DFT results

Within the study of a defect (r2SCAN, against HSE06's band edges, with one trapped carrier's self-interaction removed), an O(S) center in cubic Hg1 Mg3 S4 (P-43m) is found to have a defect's formation energy in mid-gap, under the growth that favours it of 1.24 eV.

Within r2SCAN+rVV10, orthorhombic Al1 Ge3 La3 (Imm2) (remark: the magnetic order is undecided) is found to have a magnetic moment of 0.14 μB/atom.

Within r²SCAN, the (001) orthorhombic In3 Mg1 Zr2 surface (Cmmm) is found to have a work function of 4.00 eV.

The (100) surface of La4Sn5Si2 (P2/m) was studied in r²SCAN, where its surface energy equals 0.64 J/m2.

A C(i) center in monoclinic Mg1 Mo2 O7 (P21/c) was studied in r2SCAN, against HSE06's band edges, where its defect's acceptor level, above the valence-band top equals 4.46 eV and its defect's deepest level, from the nearer band edge equals 2.20 eV.

the (111) tetragonal Fe5 Pd7 surface (P4/mmm) was studied in PBEsol, where its work function equals 4.57 eV.

monoclinic Al3 Cr4 Mg4 S16 Sb1 (P2/m) was studied in HSE06, where its magnetic moment equals 0.00 μB/atom.

ScTi2Co3 (P4/mmm) was studied in r²SCAN, where its density equals 6.25 g/cm³, its energy above competing phases equals -5 meV/atom, its cohesive energy equals 4.99 eV/atom and its states at Fermi level equals 0.38 per eV per atom.